Simulation summary

Within evGW0@r2SCAN, Ge substituting for P (6-fold site) in CsRbAuP (Amm2) (1 in 8) is found to have a computed largest gap near E_F of 1.056 eV and a computed E_gap (HOMO-LUMO) of 1.056 eV.